First-principles data

compound	system	method	remark	vacuum level (VL) shift due to the adsorbate, referenced to the adsorbate-free surface [eV]
bare (001) surface of monoclinic HfO2	reacted B2H6 (split into BH2 (on Hf and O) and BH4 (on Hf)), surface coverage 0.95 nm⁻²	r2SCAN on r2SCAN+rVV10 geometries	the surface is metastable, as it has a lower form; other products may be lower	0.20
amorphous InGaZnO4 with a surface OH density of 6.9 nm⁻²	intact adsorbed Pt(MeCp)Me3, surface coverage 0.86 nm⁻²	r2SCAN on r2SCAN+rVV10 geometries	one small patch, and a learned potential made the glass; the surface is metastable, as it has a lower form; partly dissociated, with a bond stretched by over 18%; a bond of the surface opens	-0.07
(110) face of silicon whose topmost atoms each carry a single hydrogen atom	adsorbed product of the step Si-H* + SiH3(NiPr2) → Si-SiH3* + HNiPr2, surface coverage 0.80 nm⁻²	r2SCAN on r2SCAN+rVV10 geometries	the product may have lower forms	0.03
bare (010) β-Ga2O3	reacted H2 (split into H (on Ga) and H (on O)), surface coverage 0.73 nm⁻²	r2SCAN on r2SCAN+rVV10 geometries	the surface is metastable, as it has a lower form; other products may be lower	-0.04